Q: What does PBEsol on HSE06 geometries give for a cobalt dopant on an aluminum site in corundum (aluminum(III) oxide) (charge -1, spin 3/2, about C3 symmetry, nucleus: Al with 6 O at 1.89 to 1.93 Å, 2.7 Å from the atom with the most spin)?
A: The quadrupole coupling eQVzz/h of ²⁷Al is 1.23 MHz and the net spin on the atom (in its Voronoi cell) is 0.000 electrons.

Task: estimate the r2SCAN+rVV10 result for the etch step *CoF + *F → CoF2(g) (the Co is an adatom, and takes F from the terrace) on Co(0001) with a terrace F coverage of 1.2 nm⁻² (lateral cell area of 0.84 nm²).
Answer: zero-point correction to the activation barrier (from the start of the path) -0.02 eV

Q: What does LAK on r2SCAN geometries give for a Zn atom (bonded to 5 O at 2.05 to 2.19 Å) in a-In-Zn-O (cation ratio In:Zn = 1:5) (defect-free, melt-quenched sample 4) (remark: such values missed their lab check; a learned potential made the glass)?
A: The quadrupole coupling C_Q of ⁶⁷Zn is 9.1 MHz.

Task: estimate the r2SCAN ΔSCF on r2SCAN+rVV10 geometries result for a surface Zn atom (bonded to 3 O, and to O of the adsorbate; 1.3 Å below the adsorbate-free surface's top heavy atom) beside the adsorbed product of the step O-ZnEt* + OH → O-Zn(OH)* + Et (earlier: ZnEt2 binds at O-H and loses Et as C2H6) on hydroxylated (0001) surface of wurtzite ZnO with 5.6 bridging OH groups per nm² (0.92 nm⁻² coverage) (remark: its lab check passed, but had no case like this; the slab has an unscreened polarization field; the product may have lower forms).
Answer: final-state (screening) part of the Zn 2p3/2 shift (relative to the substrate's own line) 0.15 eV

Task: estimate the r²SCAN result for tetragonal P42/nmc HfO2 co-doped with Al on 3.12% of cation sites and H on 1.56% of anion sites (zero external stress, random alloy modelled by one Hf31AlO63H SQS) (remark: the same calculation in r2SCAN+rVV10 missed its lab check; the tetragonal cell is distorted, and is tetragonal only on average).
Answer: mean static permittivity (at fixed strain) 28.4, lowest principal static permittivity (at fixed strain) 17.4, middle principal static permittivity (at fixed strain) 31.8 and highest principal static permittivity (at fixed strain) 35.9

Q: What does PBEsol ΔSCF on r2SCAN+rVV10 geometries give for a surface O atom (bonded to 2 Hf; 3.5 Å below the adsorbate-free surface's top heavy atom) beside intact adsorbed AlMe2(OiPr) on fluorinated (-111) face of monoclinic-phase HfO2 carrying 18.3 fluorine atoms per square nanometer (0.76 nm⁻² coverage) (remark: its lab check passed, but had no case like this; the surface is metastable, as it has a lower form; a bond of the surface opens)?
A: The core-level O 1s binding energy (from the vacuum level of the adsorbate-free surface, calibrated to one measured line) is 536.83 eV and the core-level O 1s binding-energy shift (relative to the substrate's own line) is -1.00 eV.

Task: estimate the r²SCAN result for a complex of substitutional bismuth and substitutional carbon in elemental silicon (Si) (N↑ − N↓ equivalent to 0 μB at q = +1 and 1 μB at q = 0) (remark: this method missed its lab check).
Answer: transition level above valence band (+1/0) 0.46 eV and transition level below conduction band (+1/0) 0.32 eV

Q: What does HSE06 on r2SCAN+rVV10 geometries give for zinc blende Al0.67Sc0.33N with Zn on 8.33% of the cation sites and Si on 8.33% of the cation sites (stress-free, one quasi-random Al24Sc16Si4Zn4N48 cell) (remark: not checked against measurements)?
A: The highest filled level relative to the wurtzite phase's (aligned at the anions) is 0.09 eV and the lowest empty level relative to the wurtzite phase's (aligned at the anions) is -0.50 eV.

Q: What does LAK + Landauer transport give for the WC bicrystal containing the (33-62) twin boundary (remark: the same calculation in r2SCAN missed its lab check on pure metals' clean boundaries)?
A: The specific resistance is 17.3 fΩ m², the mean electron reflection probability is 78.2 % and the Landauer conductance per area is 0.04505 ×10¹⁵ S/m².

Q: What does rev-vdW-DF2 give for the reaction Ru(Me-amd)2(CO)2* → Ru(Me-amd)(CO)2* + Me-amd* on Ru(10-15) precovered with 5.9 CO per nm² (1.69 nm² cell, Me-amd: N,N'-dimethylacetamidinate) (remark: this method missed its lab check on clean surfaces' barriers)?
A: The activation barrier from the adsorbed reactant is 0.26 eV and the energy of the transition state less that on the clean surface, both relative to the gas is 0.60 eV.

Task: estimate the PBEsol result for a single Zr adatom on Mo(100) (remark: the same calculation in r2SCAN+rVV10 missed its lab check on barriers).
Answer: hopping diffusion barrier in the easiest direction 0.809 eV

Task: estimate the HSE06 on r2SCAN geometries result for an O atom (neighbours Ga at 1.87 Å (which has 4 O), Ga at 1.94 Å (3 O), Zn at 1.94 Å (3 O); 2.87 Å from the defect) at an O vacancy (charge +1; the missing O was bonded to 2 Ga and 1 Zn; nearest metals Ga at 1.9 Å, Zn at 2.5 Å, Zn at 2.9 Å, Ga at 3.2 Å and Ga at 3.5 Å) in a-Ga-Zn-O (cation ratio Ga:Zn = 2:1) (remark: not checked against measurements; a learned potential made the glass; this form is never the stable one in HSE06).
Answer: isotropic ¹⁷O hyperfine coupling -160 MHz, principal ¹⁷O hyperfine value (smallest in size) -148 MHz, principal ¹⁷O hyperfine value (middle in size) -150 MHz and principal ¹⁷O hyperfine value (largest in size) -182 MHz